Computed values

With GGA-PBEsol, we obtain for monoclinic Ga2AgCuBr8 [C2] (at 4.5 GPa) (remark: without LO-TO splitting) a maximum zone-center phonon frequency (no LO-TO splitting) of 284 cm^-1. With r²SCAN, we obtain for trigonal AlGa2NP2 [P3m1] (remark: without LO-TO splitting) a maximum zone-center phonon frequency (no LO-TO splitting) of 696 cm^-1. Calculations on Ti4RuCu [P4/mmm] with HSE03 (remark: without LO-TO splitting) yield a maximum zone-center phonon frequency (no LO-TO splitting) of 340 cm^-1. Calculations on cubic ZnPt7 [Fm-3m] with HSE (remark: without LO-TO splitting) yield a maximum zone-center phonon frequency (no LO-TO splitting) of 207 cm^-1. Calculations on orthorhombic InMgNO [Pmc21] with GGA-PBEsol (remark: without LO-TO splitting) yield a maximum zone-center phonon frequency (no LO-TO splitting) of 585 cm^-1. Calculations on orthorhombic ZnCd2CaO4 [Imma] with MACE-MPA-0 (machine-learned potential) (remark: without LO-TO splitting) yield a maximum zone-center phonon frequency (no LO-TO splitting) of 475 cm^-1. With r²SCAN, we obtain for Ba3Sr3P3ICl2 [Cm] (-2.4% biaxial strain in the (001) plane) (remark: without LO-TO splitting) a maximum zone-center phonon frequency (no LO-TO splitting) of 259 cm^-1. With GGA-PBEsol, we obtain for PbSn5S6 [C2/m] (remark: without LO-TO splitting) a maximum zone-center phonon frequency (no LO-TO splitting) of 228 cm^-1. Calculations on tetragonal CdKRbS2 [I-4m2] with PET-OMat-S (machine-learned potential) (remark: without LO-TO splitting) yield a maximum zone-center phonon frequency (no LO-TO splitting) of 289 cm^-1. Calculations on trigonal CuYTe2 [P-3m1] with r²SCAN (remark: without LO-TO splitting) yield a maximum zone-center phonon frequency (no LO-TO splitting) of 188 cm^-1. Calculations on hexagonal YSi2 (+3.6% shear strain between [0001] and [1-100]) with GGA-PBEsol (remark: without LO-TO splitting) yield a maximum zone-center phonon frequency (no LO-TO splitting) of 418 cm^-1. Calculations on cubic ZnCuLiMg [F-43m] with HSE (remark: without LO-TO splitting) yield a maximum zone-center phonon frequency (no LO-TO splitting) of 343 cm^-1.